DFT results

Q: What does DD-r2SCAN give for F_O-Vac_O in alpha-aluminium oxide (overall spin moment 0 μB when the defect charge is +1, 1 μB when it is 0, metastable arrangement when it is +1) (remark: such values missed their lab check)?
A: The vertical luminescence energy for conduction-band electron capture, initial defect charge +1 is 0.50 eV, the vertical absorption energy for exciting an electron from the defect at charge 0 to the conduction band is 4.16 eV, the vertical transition energy for radiative hole capture, initial charge state 0 is 5.99 eV and the E_abs for hole photoemission to the valence band from q = +1 (vertical) is 9.64 eV.